crystal	case	method	remark	result
Li-Hf co-doped wurtzite GaN with 8.33% Li and 16.7% Hf on the cation sites	stress-free, one quasi-random Ga36Hf8Li4N48 cell, single domain	HSE06	not checked against measurements	C11 288 GPa; C12 122 GPa; C13 103 GPa; C33 255 GPa; C44 81 GPa
polar orthorhombic (Pca21) ZrO2 with Ba on 3.12% of the cation sites and compensating vacancies on 1.56% of the O sites	(111) film at 0% biaxial strain, one quasi-random Zr31BaO63 cell, single domain, axis 1 the long one and 3 along the polarization as counted from fluorite	LDA	not checked against measurements	C11 381 GPa; C22 354 GPa; C33 348 GPa; C23 118 GPa; C13 121 GPa; C12 152 GPa
wurtzite AlN with B on 4.17% of the cation sites	stress-free, one quasi-random Al46B2N48 cell, single domain	r2SCAN	not checked against measurements	C11 414 GPa; C12 139 GPa; C13 107 GPa; C33 392 GPa; C44 125 GPa
wurtzite AlN alloyed with Gd at 16.7% of the cation sites	(0001) film at +1% biaxial strain, one quasi-random Al40Gd8N48 cell, single domain	LDA	not checked against measurements	C11 296 GPa; C12 130 GPa; C13 118 GPa; C33 272 GPa; C44 93 GPa
wurtzite GaN with Ca on 12.5% of the cation sites and Hf on 12.5% of the cation sites	stress-free, one quasi-random Ga36Ca6Hf6N48 cell, single domain	r2SCAN+rVV10	not checked against measurements	C11 271 GPa; C12 132 GPa; C13 111 GPa; C33 251 GPa; C44 74 GPa
polar Pca2₁ phase of Hf0.5Zr0.5O2 with 6.25 cat.% Sc and compensating vacancies on 1.56% of O sites	(111) film at +1% biaxial strain, one quasi-random Hf15Zr15Sc2O63 cell, single domain, axis 1 the long one and 3 along the polarization as counted from fluorite	r2SCAN	not checked against measurements	C11 327 GPa; C22 383 GPa; C33 387 GPa; C23 122 GPa; C13 92 GPa; C12 123 GPa
12.5% Ce-substituted polar orthorhombic ZrO2 (Pca21) with layer-by-layer dopant filling of adjacent cation planes normal to b	stress-free, Zr28Ce4O64 cell, single domain, axis 1 the long one and 3 along the polarization as counted from fluorite	r2SCAN	not checked against measurements	C11 324 GPa; C22 378 GPa; C33 375 GPa; C23 132 GPa; C13 107 GPa; C12 129 GPa
Mg-Zr co-doped wurtzite AlN with 16.7% Mg and 16.7% Zr on the cation sites	(0001) film at +2% biaxial strain, one quasi-random Al32Mg8Zr8N48 cell, single domain	r2SCAN+rVV10	not checked against measurements	C11 287 GPa; C12 125 GPa; C13 119 GPa; C33 184 GPa; C44 110 GPa
wurtzite Al0.75Sc0.25N with Si on 2.08% of the cation sites and C on 2.08% of the anion sites	stress-free, one quasi-random Al35Sc12SiCN47 cell, single domain	LDA	not checked against measurements	C11 328 GPa; C12 157 GPa; C13 136 GPa; C33 226 GPa; C44 104 GPa
HfO2 (polar orthorhombic, No. 29) doped with In and Nb on 12.5% and 12.5% of the cation sites respectively	stress-free, one quasi-random Hf24In4Nb4O64 cell, single domain, axis 1 the long one and 3 along the polarization as counted from fluorite	r2SCAN	not checked against measurements	C11 300 GPa; C22 386 GPa; C33 381 GPa; C23 125 GPa; C13 81 GPa; C12 116 GPa
polar Pca2₁ phase of ZrO2 with 6.25 cat.% Er and compensating vacancies on 1.56% of O sites	stress-free, one quasi-random Zr30Er2O63 cell, single domain, axis 1 the long one and 3 along the polarization as counted from fluorite	r2SCAN+rVV10	not checked against measurements	C11 360 GPa; C22 375 GPa; C33 370 GPa; C23 125 GPa; C13 113 GPa; C12 146 GPa
wurtzite AlN with Ca on 6.25% of the cation sites and compensating vacancies on 2.08% of the N sites	stress-free, one quasi-random Al45Ca3N47 cell, single domain	HSE06	not checked against measurements	C11 338 GPa; C12 120 GPa; C13 87 GPa; C33 282 GPa; C44 104 GPa